{"compound": "GaBiTeO₆", "space_group": "P312, #149", "method": "DFT-PBEsol", "optical permittivity ε_opt": 5.21, "frequency of the lowest-lying optic mode at the zone centre [1/cm]": 105, "highest optical phonon frequency for q → 0 including the nonanalytic term [1/cm]": 694, "birefringence in the static limit": 0.691, "lowest polar phonon frequency [1/cm]": 105}
{"compound": "Nd2Sn2O7", "space_group": "Fd-3m", "method": "DFT-r2SCAN", "optical permittivity ε_opt": 4.16, "frequency of the lowest-lying optic mode at the zone centre [1/cm]": 64, "highest optical phonon frequency for q → 0 including the nonanalytic term [1/cm]": 708}